Calculated properties

Crystal  Space group  Functional  Formation energy [eV/atom]
tetragonal TlCu2SiSe4  I-42m, No. 121  r²SCAN+rVV10  -0.34